{"compound": "bare (111)-oriented copper surface", "system": "surface Cu atom (bonded to 9 Cu, and to Cl and Ta of the adsorbate; 0.1 Å above the adsorbate-free surface's top heavy atom) beside intact adsorbed TaCl5, coverage 1.14 per nm²", "method": "r²SCAN on r²SCAN+rVV10 geometries", "Bader effective charge of copper in the ground state [e]": 0.07, "atoms-in-molecules (AIM) charge on Cu with the core vacancy present and its charge counted [e]": 0.58}
{"compound": "densified glassy SiO2 with a single Cu interstitial", "system": "charge +1, mean over cells", "method": "r²SCAN", "remark": "the glass is a bond-switching model", "Bader net charge qB of Cu at the initial site of the migration path [e]": 0.74, "N↑ − N↓ in the initial state of migration [Bohr magnetons]": 0, "nearest-neighbour distance of Cu in the initial state of migration [Å]": 1.91, "lattice strain energy of the amorphous network before the migration jump [eV]": 0.53}
{"compound": "interstitially incorporated Cu in amorphous GeSe2", "system": "charge +1, mean over cells' lowest sites", "method": "r²SCAN", "remark": "a learned potential made the glass; the guest binds to a flaw of the glass in some cells", "q_Bader(Cu) [e]": 0.38, "spin moment of the whole cell (N↑ − N↓) [Bohr magnetons]": 0}
{"compound": "Cu atom occupying an Ta site in amorphous Ta39Al14N47", "system": "mean over sites", "method": "r²SCAN", "remark": "a learned potential made the glass", "q_Bader(Cu) [e]": 0.05, "V_Bader(Cu) [Å³]": 14.3, "m_Cu [Bohr magnetons]": 0.0, "minimum interatomic distance to Cu [Å]": 2.00}
{"compound": "isolated Cu atom on a suspended pristine GaSe monolayer", "system": "where it lands", "method": "r²SCAN+rVV10", "q_Bader(Cu) [e]": 0.28, "Hirshfeld spin population of Cu, N↑ − N↓ [Bohr magnetons]": 0.26, "spin moment of the whole cell (N↑ − N↓) [Bohr magnetons]": 1, "distance of closest approach between Cu and Se atoms [Å]": 2.47}
{"compound": "TiN", "space_group": "Fm-3m", "system": "Cu migration by the vacancy mechanism, on Ti's site, paired with a vacancy of Ti", "method": "r²SCAN", "net Bader charge of the Cu atom in the transition state [e]": 0.66, "transition-state copper magnetic moment [Bohr magnetons]": 0.0, "relaxation volume at the saddle point [Å³]": 3.3, "closest Cu-N contact in the saddle-point configuration [Å]": 1.95, "closest Cu-Ti contact in the saddle-point configuration [Å]": 2.51}
{"compound": "single Cu atom on free-standing ML 1T-HfSe2 with a top-bottom Se vacancy pair at the shortest possible separation", "system": "where it lands", "method": "r²SCAN+rVV10", "q_Bader(Cu) [e]": -0.49, "Hirshfeld spin population of Cu, N↑ − N↓ [Bohr magnetons]": 0.01, "spin moment of the whole cell (N↑ − N↓) [Bohr magnetons]": 1, "distance of closest approach between Cu and Se atoms [Å]": 2.40, "distance of closest approach between Cu and Hf atoms [Å]": 2.58}